Computed values

Compound, Symmetry, System, expt., Functional, Remark, Result
strontium zirconium telluride SrZrTe6, #38, -, -, PBE+D3(BJ), -, formation energy per atom -0.71 eV per atom
Pt-Co-Cu compound PtCoCu6, #123, -, -, revPBE, -, net spin moment 0.19 μ_B/atom
NaYbS2, R-3m, "(11-20) surface, 5.8 Å film", -, DFT-r2SCAN, -, mean NN distance 2.639 angstrom; slab thickness between the outermost nuclei 3.953 angstrom; closest atom–atom distance 2.544 angstrom
Ga6N5P, Cm, -, -, GFN1-xTB (tight binding), -, "isotropic shear modulus μ (Hill approximation) 45.38 GPa; Hill-averaged Young's modulus 115.8 GPa; Poisson's ratio (Voigt–Reuss–Hill average) 0.276; theoretical Vickers hardness (H_v, empirical model) 6.852 GPa"
Al2InP2As, #156, "tin at the indium position, site fraction 1/4", -, DFT-PBEsol, doubtful, total magnetic moment per cell 0.441 μB; largest local magnetic moment (spin contribution) 0.064 μB
hafnium titanium selenide Hf2TiSe6, #12, -, -, r2SCAN+D3(BJ), -, lattice constant a 13.85 angstrom; length of lattice vector b 3.685 angstrom; lattice constant c 8.857 angstrom
face-centered cubic Zr(001), -, 6.7 Å thick film, "Zr (α (hcp), P63/mmc): mean surface energy 1.9 J/m²", MACE-MPA-0 (machine-learned potential), -, E_surf 1.33 J m⁻²
Co-Ni-Al compound CoNiAl2, #25, "(110) slab, 8.7 Å thick film", -, DFT-PBE, -, DOS within ~0.2 eV of E_F 0.872 states/eV per atom
cadmium antimonide CdSb, #61, "(001) slab, 17.1 Å thick film", -, DFT-r2SCAN, -, calculated minimum direct band gap 0.828 eV
strontium chromium nitride Sr3CrN3, #176, -, -, DFT-r2SCAN, -, volume 19.6 Å^3/atom
SnTiS2Se2, #12, "nanosheet, N = 2 layers", -, PBE+D3(BJ), -, cleavage energy 0.38 J m⁻²
ordered Mg0.75Zn0.25SiN2, #1, -, -, DFT-PBE, -, electron effective mass 0.35 mₑ